Simulation summary

Crystal & Case & Theory & Remark & Result \\
\hline
clean W(110) & reaction Hf(NMe2)4 → C8H23HfN4* + H* (by C-H scission; Hf(NMe2)4 = tetrakis(dimethylamido)hafnium) at a full inhibitor layer of 1-hexene (bound by BuCHCH2 → C6H11* + ½ H2; 3.4 per nm²), less one molecule per cell,, 1.48 nm² cell, gas at 10 Pa & transition-state theory on rev-vdW-DF2//r²SCAN+rVV10 & not checked against measurements; with estimated vibrations & Arrhenius activation energy of the reaction from the adsorbed state (250 °C) 0.77 eV; log10 of the rate constant of the reaction from the adsorbed state in s⁻¹ (250 °C) 1.1; log10 of the reverse rate constant in s⁻¹ (250 °C) 6.8; log10 of the reaction probability per collision (250 °C) -11.5 \\
Si(100)-(2×1), with one H on each dimer atom, carrying the product of Si-H* + Ru(dmpd)2 → Si-Ru(dmpd)* + Hdmpd (with further changes of bonds) & reaction RuH(dmpd)* + H2 → RuH2* + Hdmpd, 1.18 nm² cell, gas at 10 Pa & transition-state theory on HSE06-D3(BJ)//r²SCAN+rVV10 & not checked against measurements; a higher saddle may lie on the way; includes a rearrangement of the surface; other bonds change too; the precursor's own reaction is doubtful; the product can fall back, so it assumes a further step that takes 1 s & log10 of the net rate per site in s⁻¹, ignoring competing reactions (150 °C) -10.1; log10 of the net rate per site in s⁻¹, ignoring competing reactions (250 °C) -6.5; log10 of the net rate per site in s⁻¹, ignoring competing reactions (350 °C) -4.4; log10 of the net rate per site in s⁻¹, ignoring competing reactions (450 °C) -3.0 \\
amorphous WO3 with 4.1 OH per nm² (a model of tungsten's native oxide) & reaction O-H* + Hf(NMe2)4 → O-Hf(NMe2)3* + HNMe2 (Hf(NMe2)4 = tetrakis(dimethylamido)hafnium) at a full inhibitor layer of butylphosphonic acid (bound by BuPO3H2 + OH* → PC4H10O3* + H2O; 1.4 per nm²), less one molecule per cell,, 1.46 nm² cell & r²SCAN+rVV10 & not checked against measurements; may be too low, as electrons probably enter the slab's coarsely sampled conduction band; one patch of a glass that a learned potential made & reaction energy (from the separated reactants to the adsorbed products) -2.45 eV; reaction energy (from the separated reactants to the separated products) -1.85 eV \\
clean Ru(0001) & RuO4 adsorbed on a full inhibitor layer of octylphosphonic acid (bound by OctPO3H2 → PC8H18O3* + ½ H2; 5.7 per nm²), less one molecule per cell,, 1.57 nm² cell & optB88-vdW//r²SCAN+rVV10 & not checked against measurements; the adsorbed precursor is ionized, so this holds only at about one per cell; the reference layer relaxed to a lower form & molecular adsorption energy (negative if bound) -1.36 eV \\
clean TiN(100) surface & MoCl5 adsorbed on a full inhibitor layer of 1-octanethiol (bound by OctSH → C8H17S* + ½ H2; 5.6 per nm²), 1.78 nm² cell & optB88-vdW//r²SCAN+rVV10 & not checked against measurements & molecular adsorption energy (negative if bound) -0.88 eV \\
amorphous SiO2 with 4.1 OH per nm² & reaction O-H* + HfCl4 → O-HfCl3* + HCl at a full inhibitor layer of phenol (bound by phenol + OH* → C6H5O* + H2O; 4.1 per nm²), less one molecule per cell,, 1.45 nm² cell, gas at 10 Pa & transition-state theory on rev-vdW-DF2//r²SCAN+rVV10 & not checked against measurements; one patch of a glass that a learned potential made; the slab has a lower form; with estimated vibrations & Arrhenius activation energy of the reaction from the adsorbed state (250 °C) 1.28 eV; log10 of the rate constant of the reaction from the adsorbed state in s⁻¹ (250 °C) -1.0; log10 of the reverse rate constant in s⁻¹ (250 °C) 7.9; log10 of the reaction probability per collision (250 °C) -13.5 \\
amorphous HfO$_{2}$ with 6.7×10¹⁴ OH/cm² & tris(cyclopentadienyl)lanthanum adsorbed on a full inhibitor layer of butanethiol (bound by BuSH + OH* → C4H9S* + H2O; 3.3 per nm²), less one molecule per cell,, 1.19 nm² cell & transition-state theory on HSE06-D3(BJ)//r²SCAN+rVV10 & not checked against measurements; one patch of a glass that a learned potential made; with estimated vibrations & Arrhenius activation energy of molecular desorption (250 °C) 1.55 eV; log10 of the rate constant of molecular desorption in s⁻¹ (150 °C) 0.7; log10 of the rate constant of molecular desorption in s⁻¹ (250 °C) 4.3; log10 of the rate constant of molecular desorption in s⁻¹ (350 °C) 6.7 \\
clean Mo(110) & reaction MoF6 → MoF4* + F* + F* at a full inhibitor layer of trimethoxy(propyl)silane (bound by Si(nPr)(OMe)3 → SiC5H13O2* + CH2O* + ½ H2; 2.0 per nm²), 1.54 nm² cell & rev-vdW-DF2//r²SCAN+rVV10 & not checked against measurements; the inhibitors move aside, over an unknown barrier; the top may be a constrained point on the way into the layer & transition-state energy (relative to the separated reactants) -1.40 eV \\
H-passivated Ge(100)-2×1 with each dimer atom bonded to one H & B2H6 adsorbed, 1.28 nm² cell, gas at 10 Pa & transition-state theory on r²SCAN+rVV10 & not checked against measurements & log10 of the equilibrium fractional coverage by the intact molecule, ignoring reactions (250 °C) -8.8 \\
amorphous MoO$_{3}$ slab with a surface OH density of 4.1 per nm², modeling the native oxide on molybdenum & reaction O-H* + HfCl4 → O-HfCl3* + HCl at a full inhibitor layer of pyridine (bound by pyridine → C5H4N* + H*; 2.0 per nm²), less one molecule per cell,, 1.46 nm² cell & r²SCAN+rVV10 & not checked against measurements; a structure isn't fully relaxed; one patch of a glass that a learned potential made & reaction energy (from the separated reactants to the adsorbed products) -1.41 eV \\
clean Cu(111) & reaction Ru(tmm)(CO)3 → Ru(tmm)(CO)2* + CO* (Ru(tmm)(CO)3 = tricarbonyl(trimethylenemethane)ruthenium) at a full inhibitor layer of HCOOH (bound by HCOOH → CHO2* + ½ H2; 6.7 per nm²), less one molecule per cell,, 1.48 nm² cell & rev-vdW-DF2//r²SCAN+rVV10 & not checked against measurements; the inhibitors move aside, over an unknown barrier & reaction energy (from the separated reactants to the adsorbed products) 0.23 eV \\
Si$_{0.5}$Ge$_{0.5}$(100)(2×1) at 1 ML H coverage (one H on each dimer atom) & tetrakis(ethylmethylamido)hafnium adsorbed, 1.22 nm² cell, gas at 10 Pa & transition-state theory on ωB97M-V//r²SCAN+rVV10 & not checked against measurements; crowded by its periodic images; one random arrangement of the alloy & log10 of the equilibrium fractional coverage by the intact molecule, ignoring reactions (250 °C) -6.5 \\